DFT results

Q: What does TASK give for a Si vacancy near the interface of SiO2 on the (1-100) face of 4H-SiC (2.1 Å into the 4H-SiC from interface 2, at a site bonded to 4 C) (remark: one site in one model; the defect moves or rebonds away from this site; includes a wider rearrangement of the stack; the same calculation in HSE06 missed its lab check)?
A: The transition level above valence band of 4H-SiC (+2/+1) is 0.88 eV, the transition level above valence band of 4H-SiC (+1/0) is 2.17 eV and the transition level above valence band of 4H-SiC (0/-2) is 2.05 eV.